Computed values

DFT (r2SCAN) run on TiZn2Ga (P4/mmm, #123) finished: theoretical E_gap = 0.00 eV